DFT results

## LiOsCl6 [C2/m], neutral H_i center, 32-atom cell, from the pure elements
PET-OMat-S (machine-learned potential) results
remark: doubtful: it includes the strain energy of another functional's geometry
E_f: -0.5 eV

## MnFe6CoB4 [Cmm2], neutral V_Fe center (next to 4 B, 10 Fe and 1 Mn), 36-atom cell, from the pure elements
r2SCAN meta-GGA results
E_f: 2.2 eV

## Nb8RhCo2Sb4 [I-42m], neutral V_Sb center, 30-atom cell, from the pure elements
DFT-LDA results
remark: doubtful: it includes the strain energy of another functional's geometry
E_f: 2.7 eV

## Ag4Cu [I4/mmm], neutral Cu_Ag center (next to 8 Ag and 4 Cu), 25-atom cell, Cu-rich
HSE06 hybrid DFT results
remark: doubtful: it includes the strain energy of another functional's geometry
E_f: 0.1 eV

## Mg3La4Ag [P4/mmm], neutral N_i center, 32-atom cell, from the pure elements
r2SCAN meta-GGA results
E_f: -2.7 eV

## Sc5In2GaN8 [Cm], neutral N vacancy (site 6 of 8), 32-atom cell, from the pure elements
r²SCAN+D3(BJ) results
remark: doubtful: it includes the strain energy of another functional's geometry
E_f: 3.1 eV

## AgBiW2O8 [C2/m], neutral V_O center (site 2 of 5), 24-atom cell, from the pure elements
HSE06 hybrid DFT results
remark: doubtful: it includes the strain energy of another functional's geometry
E_f: 4.2 eV

## ordered InP0.5As0.5 [Cc], neutral As_P center (site 2 of 2), 32-atom cell, from the pure elements
DFT-LDA results
remark: doubtful: it includes the strain energy of another functional's geometry
E_f: 0.0 eV

## Ba2GeBi5 [I4mm], neutral V_Bi center (12-fold site), 32-atom cell, from the pure elements
DFT (PBEsol) results
E_f: 0.5 eV

## RbAuC2 [P4/mmm], neutral Cu_i center, 32-atom cell, from the pure elements
r2SCAN meta-GGA results
E_f: 1.6 eV

## La5Pb3Se [P63/mcm], neutral Se_Pb center, 36-atom cell, from the pure elements
r2SCAN meta-GGA results
E_f: -1.5 eV

## RuRh5Pd2 [I4/mmm], neutral Rh_Pd center, 32-atom cell, from the pure elements
r²SCAN+D3(BJ) results
E_f: 0.0 eV

## MgLa2Y [I-4m2], neutral O_i center, 36-atom cell, from the pure elements
MS-PBEl results
remark: doubtful: it includes the strain energy of another functional's geometry
E_f: -5.2 eV

## UAuSb2 [P4/nmm], neutral U vacancy, 32-atom cell, from the pure elements
rVV10 results
remark: doubtful: it includes the strain energy of another functional's geometry
E_f: 1.5 eV

## ZrTiSnS6 [P3m1], neutral Sn interstitial, 36-atom cell, from the pure elements
r²SCAN+rVV10 results
remark: doubtful: it includes the strain energy of another functional's geometry
E_f: 1.1 eV

## ordered InP0.25As0.25Sb0.5 [I-42m], neutral V_Sb center, 32-atom cell, from the pure elements
r2SCAN meta-GGA results
remark: doubtful
E_f: 2.5 eV

## Ga2Al3As3Sb2 [Imm2], neutral Al-on-Ga antisite (next to 4 As), 30-atom cell, from the pure elements
HSE06 hybrid DFT results
remark: doubtful: it includes the strain energy of another functional's geometry
E_f: -0.3 eV

## Ta2WSe4Te2 [P3m1], neutral V_Te center (site 2 of 2), 36-atom cell, from the pure elements
r²SCAN+rVV10 results
remark: doubtful: the cells may differ in a second way, such as a distortion that only some of them made, so their differences needn't come from the stated change
E_f: 2.4 eV

## Ge7S2SeTe4 [Cm], neutral S vacancy (site 1 of 2), 42-atom cell, from the pure elements
HSE06 hybrid DFT results
remark: doubtful: it includes the strain energy of another functional's geometry
E_f: 1.8 eV

## HfTiZnGa [I-4m2], neutral Ti_Ga center, 32-atom cell, from the pure elements
MACE-MPA-0 (machine-learned potential) results
E_f: 1.5 eV

## MgAuCu2 [P4/mmm], neutral Mg-on-Au antisite, 32-atom cell, from the pure elements
r2SCAN meta-GGA results
E_f: 0.9 eV

## ordered Ta0.5Nb0.5As0.5P0.5 [P1], neutral V_P center (site 1 of 2), 24-atom cell, from the pure elements
DFT (PBEsol) results
E_f: 4.8 eV

## KNa2YCl6 [R3], neutral V_Cl center (site 1 of 2), 30-atom cell, from the pure elements
HSE06 hybrid DFT results
remark: doubtful: it includes the strain energy of another functional's geometry
E_f: 4.7 eV

## YSc4InN6 [Pm], neutral V_Sc center (site 4 of 4), 24-atom cell, from the pure elements
OFR2 results
remark: doubtful: it includes the strain energy of another functional's geometry
E_f: 9.8 eV